- amorphous InGaZnO4 (cooled at 3 K/ps), In atom (with a share of the trapped electrons; neighbours O at 2.13, 2.16, 2.20 and 2.32 Å; nearest metal Ga at 3.11 Å; 1.41 Å from the defect) at an O vacancy (charge 0; the missing O was bonded to 3 In and 1 Zn; nearest metals In at 1.4 Å, In at 2.0 Å, In at 2.7 Å, Zn at 2.7 Å and Ga at 3.1 Å): r2SCAN (remark: such values missed their lab check, which had only other elements; a learned potential made the glass; it may ionize in a larger cell) ¹¹⁵In C_Q 174 MHz, electric field gradient asymmetry parameter 0.54